{"formula": "CaO6Sc2Sn", "sg": "R3", "xc": "HSE06+BSE", "n(589 nm) with excitonic effects": 2.117}
{"formula": "GeMg4N8Si3", "sg": "P1", "case": "+2.4% uniaxial strain parallel to [010]", "xc": "HSE06+BSE", "n(589 nm) with excitonic effects": 2.210}
{"formula": "Be2SSe3Zn2", "sg": "Cm", "xc": "HSE06+BSE", "n(589 nm) with excitonic effects": 2.694}
{"formula": "SSe2Sr3", "sg": "P-3m1", "case": "+0.5% uniaxial strain parallel to [1-100]", "xc": "HSE06+BSE", "n(589 nm) with excitonic effects": 2.468}
{"formula": "lutetium oxyfluoride (LuOF)", "sg": "Pnma", "xc": "HSE06+BSE", "n(589 nm) with excitonic effects": 1.860}
{"formula": "Mg3ZnSn2O8", "sg": "R-3m", "xc": "HSE06+BSE", "n(589 nm) with excitonic effects": 2.047}
{"formula": "CdMg4S4Se", "sg": "I-4m2", "xc": "HSE06+BSE", "n(589 nm) with excitonic effects": 2.304}
{"formula": "Al2GaP3", "sg": "P3m1", "case": "ε_biax = -1.2% in the (0001) plane", "xc": "HSE06+BSE", "n(589 nm) with excitonic effects": 3.235}
{"formula": "zinc zirconate (ZnZrO3)", "sg": "R3c", "xc": "HSE06+BSE", "n(589 nm) with excitonic effects": 2.224}
{"formula": "calcium magnesium oxide (CaMgO2)", "sg": "P4/nmm", "xc": "G0W0+BSE", "n(589 nm) with excitonic effects": 1.919}
{"formula": "SrCaS2", "sg": "R-3m", "xc": "HSE06+BSE", "n(589 nm) with excitonic effects": 2.385}
{"formula": "HNaSeZn", "sg": "R-3m", "xc": "HSE06+BSE", "n(589 nm) with excitonic effects": 2.514}
{"formula": "CdF6GaIn", "sg": "P312", "case": "ε_biax = +1.2% in the (0001) plane", "xc": "G0W0+BSE", "n(589 nm) with excitonic effects": 1.617}
{"formula": "Mg4O5Zn", "sg": "I4/mmm", "case": "ε_biax = -1.2% in the (001) plane", "xc": "HSE06+BSE", "n(589 nm) with excitonic effects": 1.887}
{"formula": "Al2O6SnSr", "sg": "R3", "xc": "HSE06+BSE", "n(589 nm) with excitonic effects": 1.979}
{"formula": "pyrite-type N2Si", "case": "+1.5% uniaxial strain parallel to [110]", "xc": "HSE06+BSE", "n(589 nm) with excitonic effects": 2.356}
{"formula": "CaCdHf2O6", "sg": "Imm2", "xc": "G0W0+BSE", "n(589 nm) with excitonic effects": 2.249}
{"formula": "HfMgO4Zn", "sg": "Cm", "xc": "HSE06+BSE", "n(589 nm) with excitonic effects": 1.975}
{"formula": "MgLu2SnO6", "sg": "R-3", "xc": "HSE06+BSE", "n(589 nm) with excitonic effects": 2.037}
{"formula": "orthorhombic zinc silicon nitride", "case": "ε_biax = -0.5% in the (001) plane", "xc": "HSE06+BSE", "n(589 nm) with excitonic effects": 2.291, "experiment": "ZnSiN2 (Pna21): refractive index 2.179 (film, at 676.4 nm, in the basal plane, TE min guided mode, assumed to be n_x)"}